Formula	Symmetry	System	Method	Remark	Result
additional lanthanum atom in the amorphous MoN matrix	-	initial guess: largest voids, structure relaxed, mean across sites	r2SCAN meta-GGA	a learned potential made the glass	QTAIM charge of La at the saddle point of the hop with the smallest migration barrier 1.75 e; La Bader volume in the transition state for the lowest-barrier migration hop 18.5 Å^3; magnetic moment of La at the saddle point of the jump with the lowest migration barrier 0 μ_B; minimum La–neighbour separation at the saddle point of the most facile hop 2.33 Å
cubic AuAl$_2$	Fm-3m, #225	vacancy-assisted La migration, on the Al sublattice, in a pair with one Al vacancy	r2SCAN meta-GGA	-	Bader charge on La in the most stable configuration 1.58 e; local magnetic moment on La in the most stable configuration 0 μ_B; ΔV$_{rel}$ (ground state) 13.0 Å^3; shortest La-Au distance in the lowest-energy state 2.78 Å; shortest La-Al distance in the lowest-energy state 3.44 Å
Ru2Al3	I4/mmm	La on Al's site, the lowest of the inequivalent sites	r2SCAN meta-GGA	-	QTAIM atomic charge q(La) 0.92 e; local magnetic moment on La 0 μ_B; V$_{rel}$ 17.2 Å^3; shortest La-Ru interatomic distance 2.74 Å; shortest La-Al interatomic distance 2.93 Å
additional lanthanum atom in the amorphous WSi$_2$ matrix	-	initial guess: largest voids, structure relaxed, mean across sites	r2SCAN meta-GGA	a learned potential made the glass	net Bader charge on La in the relaxed resting position 1.32 e; volume assigned to lanthanum at rest by Bader partitioning of the charge density 19.2 Å^3; magnetic moment of La at rest (not at a saddle point) 0 μ_B; relaxed NN distance around La 2.84 Å
Au	Fm-3m	La on Au's site	r2SCAN meta-GGA	-	QTAIM atomic charge q(La) 1.64 e; local magnetic moment on La 0 μ_B; V$_{rel}$ 17.2 Å^3; shortest La-Au interatomic distance 3.03 Å
additional lanthanum atom in the amorphous Ta$_{50}$N$_{32}$O$_{18}$ matrix	-	initial guess: largest voids, structure relaxed, mean across sites	r2SCAN meta-GGA	a learned potential made the glass	QTAIM charge of La at the saddle point of the hop with the smallest migration barrier 1.90 e; La Bader volume in the transition state for the lowest-barrier migration hop 19.0 Å^3; magnetic moment of La at the saddle point of the jump with the lowest migration barrier 0 μ_B; minimum La–neighbour separation at the saddle point of the most facile hop 2.21 Å
tetragonal W$_2$N	I4$_1$/amd, #141	La substituting for W	r2SCAN meta-GGA	-	QTAIM atomic charge q(La) 1.18 e; local magnetic moment on La 0 μ_B; V$_{rel}$ 13.9 Å^3; shortest La-N interatomic distance 2.33 Å; shortest La-W interatomic distance 2.95 Å
cubic Mo	Im-3m, #229	decohesion at a (100) layer of lanthanum atoms substituting for molybdenum, Γ_La = 2.52 nm⁻² (1 per 4 primitive 2D cells), cell charge q = 0, cleavage between atomic planes spaced by 1.58 Å, pre-cleavage state with La in the host	r2SCAN meta-GGA	r2SCAN probably overstates the clean faces' magnetism	QTAIM atomic charge q(La) 0.47 e; shortest La-Mo interatomic distance 2.792 Å; length increase ΔL perpendicular to the sheet 0.14 Å